With r2SCAN on HSE06 geometries, we obtain for Cu on Ge's site in diamond-cubic Ge (Fd-3m) (at the measured lattice, charge 0, spin 1/2, about Cs symmetry, nucleus: Ge with 4 Ge at 2.45 to 2.48 Å, 3.95 Å from the atom with the most spin, mean of 2 alike) (remark: probably depends on the cell's size; sensitive to the k-mesh; the isotropic part lacks core polarization) an isotropic ⁷³Ge hyperfine constant of -3.29 MHz and an anisotropic ⁷³Ge hyperfine coupling constant b (A∥ = a + 2b) of -1.06 MHz. With PBEsol on HSE06 geometries, we obtain for arsenic on the germanium site (As_Ge) in argutite (GeO2) (charge 0, spin 1/2, about D2h symmetry, nucleus: Ge with 6 O at 1.88 to 1.91 Å, 3.45 Å from the atom with the most spin, mean of 4 alike) (remark: this charge is never the stable one; the isotropic part lacks core polarization) an isotropic ⁷³Ge hyperfine constant of -24.4 MHz and an anisotropic ⁷³Ge hyperfine coupling constant b (A∥ = a + 2b) of -0.21 MHz.